At the DFT-HSE06 level, near-interface oxygen vacancy in a-SiO₂/a-InGaZnO₄, structural model 2 (layer: amorphous SiO₂, distance from interface 2: 3.0 Å, bonded atoms: 2 Si) (remark: one site in one model; shallow levels aren't counted) shows a stable charge state q for any EF in the a-InGaZnO₄ gap of 2 e. At the DFT-HSE06 level, an O vacancy with added 2 F near the interface of amorphous Al2O3 on amorphous InGaZnO4 (2.0 Å into the amorphous Al2O3 from interface 2) (remark: one site in one model; shallow levels aren't counted) shows a stable charge state q for any EF in the a-InGaZnO₄ gap of 0.00 e.